[r2SCAN+rVV10] La3ZnO (#74): bulk modulus = 68 GPa
[DFT-r2SCAN] MgCo2NiC (P4/mmm): formation energy per atom = -0.03 eV atom⁻¹
[DFT-r2SCAN] Hf2Rh5Pt (#55): reflectance dip wavelength = 550 nm, R_min at the reflectivity dip = 38 %
[DFT-r2SCAN] BaMoTeO5F2 (#14): G = 21.0 GPa, Young's modulus of elasticity = 53.7 GPa, ν = 0.28, density = 5.20 g/cc, bulk modulus = 37.3 GPa, universal anisotropic index = 1.6